DFT results

r²SCAN predicts that an O atom (bonded to 4 In; 3.46 Å from the defect) at an O vacancy (charge +2; the missing O was bonded to 1 In and 2 Zn; nearest metals Zn at 2.2 Å, In at 2.4 Å, Zn at 3.0 Å, Ga at 3.1 Å and Ga at 3.2 Å) in amorphous InGaZnO4 with a low mass density of 5.24 g cm⁻³ (remark: not checked against measurements; a learned potential made the glass; without the cell's charged background, about 0.2 eV higher per unit of positive charge; with the core hole its sign may differ) has an initial-state contribution to the O 1s binding energy shift from the average over O atoms in the defect-free film of 0.72 eV and an O 1s binding energy shift in the initial-state approximation, relative to the same atom without the defect of 0.39 eV.
HSE06 at r2SCAN's lattice gives the nitrogen–hydrogen complex (N_O–H_i) in corundum (Al2O3) (charge +1, C1 symmetry, local vibrational mode: the highest of 2, mainly a stretch of N-H) a ν_harm of 3330 cm⁻¹.